r2SCAN+rVV10 predicts that the band of the O-H stretch of hydrogen-bonded OH bonded to Si (one mode per cell) at the reacting site after the step O-MoCl4* + H2O → O-MoCl3(OH)* + HCl (earlier: MoCl5 binds at O-H and loses Cl as HCl) on α-cristobalite SiO2(101) with 4.9 single silanols per nm² (1.6 nm² cell) (remark: the product may have lower forms) has an average length of the stretching bonds of 0.969 angstrom, a Cartesian force constant of the bonded pair projected onto the bond axis of 45.8 eV/Å² and a hydrogen-to-oxygen distance in the hydrogen bond of 1.99 angstrom.
rev-vdW-DF2 gives the band of the Si-H stretch of SiH bonded to two Cl and Si (one mode per cell) at the reacting site after the step SiH2Cl2(g) → SiHCl2* + H* (at the two atoms of one dimer (bare Si and bare Si)) on clean Si0.5Ge0.5(001)-2×1 (cell area 2.5 nm²) (remark: the product may have lower forms) an average length of the stretching bonds of 1.494 angstrom.
rev-vdW-DF2 gives the band of the C-H stretch of CH3 bonded to N (the lower in wavenumber of 2 such; 2 modes per cell) at the reacting site before the step NMe2* + H* → HNMe2 (earlier: HNMe2 dissociates at a bond to H) on bare Ru(0001) (1.0 nm² cell) an average length of the stretching bonds of 1.120 angstrom.
r2SCAN+rVV10 predicts that the band of the O-H stretch of hydrogen-bonded OH bonded to two Sn (6 modes per cell) on hydroxylated rutile SnO2(110), with 4.7 terminal OH and 4.7 bridging OH per nm² (1.3 nm² cell) has an average length of the stretching bonds of 1.008 angstrom, a Cartesian force constant of the bonded pair projected onto the bond axis of 31.0 eV/Å² and a hydrogen-to-oxygen distance in the hydrogen bond of 1.71 angstrom.